Simulation summary

We ran PBE0 on Mg-site Sn in CaTi2O4-type MgAl2O4 (1/6 substitution) and found that its computed largest E_g near the Fermi energy is 4.317 eV and its computed E_gap (HOMO-LUMO) is 4.317 eV.

We ran DFT-PBEsol on H substituting for F (2-fold site) in SrYF5 (C2/c) (1 in 20) and found that its computed largest E_g near the Fermi energy is 5.295 eV and its computed E_gap (HOMO-LUMO) is 5.295 eV.